DFT results

amorphous SiO2 surface model (OH coverage = 4.1 nm⁻²), band of the Si-O stretch of OH bonded to Si (mixed with the motion of the slab's own bonds; the lower in wavenumber of 2 such; 4 modes per cell) at the reacting site before the step O-H* + SiMe3(OEt) → O-SiMe2(OEt)* + CH4, 1.5 nm² cell
functional: PBEsol
remark: one small patch, and a learned potential made the glass
mean bond length ⟨r⟩ of the stretching bonds: 1.632 angstrom